Calculated properties

| Compound | Case | Theory | Remark | ΔE_ZPE (free gas + empty glass → pre-reactive complex) [eV] | Zero-point energy correction to the transition-state energy relative to the free gas and the empty glass [eV] | ZPE correction to the reaction energy (from the gas-phase molecule and pristine glass) [eV] |
|---|---|---|---|---|---|---|
| OSG network (SiCOH) of composition Si22C22O33H66 with as many CH3 groups as silicon atoms | reaction Si-O + H2 → Si-H + H-O of one molecule with one Si-O bond, one bond chosen as representative, 1.63 Å long, coordination 3 O + 1 C at the attacked Si and 2 Si at the leaving O, angle at that O 133° | r2SCAN+rVV10 | the glass is a bond-switching model | 0.07 | 0.11 | 0.24 |
| hydrogenated amorphous silicon carbonitride (SiCN:H) with 39% H (modelled as Si36N22C28H54) | reaction Si-N + HBr → Si-Br + H-N of one molecule with one Si-N bond, at one 1.79 Å bond picked for a low product, with the attacked Si bonded to 4 N, and the leaving N to 3 Si at angles of 112° and 127° to the bond | r2SCAN+rVV10 | the glass is a bond-switching model | 0.03 | -0.02 | 0.17 |